{"compound": "PrAuSb2", "space_group": "P4/nmm", "system": "(001) facet, outermost layer 2 Sb, subsurface Pr", "method": "r2SCAN+rVV10", "E_vac − EF [eV]": 5.30}
{"compound": "Ca2MgIr4Ge3", "space_group": "P-4m2", "system": "(101) facet, outermost layer 2 Ca, subsurface IrGe", "method": "r2SCAN", "E_vac − EF [eV]": 2.43}
{"compound": "ScNbCo2Bi2", "space_group": "Pmn21", "system": "(001) facet, outermost layer Co, subsurface ScBi", "method": "r2SCAN", "E_vac − EF [eV]": 3.66}
{"compound": "TbPtIn", "space_group": "P-62m", "system": "(10-10) facet, outermost layer Tb, subsurface Pt", "method": "r2SCAN", "E_vac − EF [eV]": 3.51}
{"compound": "Cu2HgSnTeS3", "space_group": "Cm", "system": "(20-1) facet, outermost layer Sn, subsurface HgS2", "method": "r2SCAN", "E_vac − EF [eV]": 4.99}
{"compound": "SrZn2", "space_group": "Imma", "system": "(110) surface, ending in half a plane of Sr over Zn", "method": "r2SCAN", "E_vac − EF [eV]": 2.85}
{"compound": "LaFe4Al8", "space_group": "I4/mmm", "system": "(100) facet, outermost layer Al, subsurface Al and 4 Fe", "method": "r2SCAN", "E_vac − EF [eV]": 4.46}
{"compound": "Fe2AlSi", "space_group": "Pm-3m", "system": "(100) facet, outermost layer Al3Si, subsurface 4 Fe", "method": "r2SCAN", "E_vac − EF [eV]": 3.34}
{"compound": "CsCl-type AgZn", "system": "(111) facet, outermost layer a half layer of Ag, subsurface Zn", "method": "r2SCAN", "E_vac − EF [eV]": 4.26}
{"compound": "ScZrCo2Al", "space_group": "Imm2", "system": "(011) facet, outermost layer ScCo, subsurface Al", "method": "r2SCAN", "E_vac − EF [eV]": 3.34}
{"compound": "Ca7Ni4Sn13", "space_group": "P4/m", "system": "(100) facet, outermost layer a half layer of Ca, subsurface Ca and Sn", "method": "r2SCAN", "E_vac − EF [eV]": 3.09}
{"compound": "TbNiGa", "space_group": "Pnma", "system": "(100) facet, outermost layer a half layer of Tb, subsurface Tb", "method": "r2SCAN", "E_vac − EF [eV]": 2.77}